RhAl (Pm-3m), Ru randomly substituted for Rh, defect-to-lattice-site ratio 11.8:100, corresponding to 24% of the rhodium positions; PBEsol; typical dNN(Ru–Ru) 3.01 Å; typical dNN(Ru→Rh) 2.97 Å; typical dNN(Ru→Al) 2.54 Å; typical dNN(Rh–Rh) 2.95 Å; typical dNN(Rh→Al) 2.56 Å; typical dNN(Al–Al) 2.94 Å
RuAl (Pm-3m), Al randomly substituted for Ru, defect-to-lattice-site ratio 11.8:100, corresponding to 24% of the ruthenium positions; PBEsol; typical dNN(Ru–Ru) 3.00 Å; typical dNN(Ru→Al) 2.50 Å; typical dNN(Al–Al) 2.66 Å
a-Ru35Si65, liquid-quenched; PBEsol (remark: a learned potential made the glass); typical distance from Ru to the nearest atom of the same element 2.89 Å; representative nearest-Si distance for Ru atoms 2.36 Å; typical distance from Si to the nearest atom of the same element 2.46 Å
Ru2Al3 (I4/mmm), vacancies created by randomly removing Al atoms, defect-to-lattice-site ratio 6.0:100, corresponding to 10% of the aluminum positions; PBEsol; typical dNN(Ru–Ru) 2.95 Å; typical dNN(Ru→Al) 2.49 Å; typical dNN(Al–Al) 2.67 Å